| compound | space group | theory | remark | mixing energy relative to SnPb3Se4 and SnGe3Se4 in the Pm-3m structure [meV atom⁻¹] |
|---|---|---|---|---|
| SnPbGe2Se4 | P4/mmm | optB88-vdW | doubtful: the cell and its end members may not have kept one structure | 30.68 |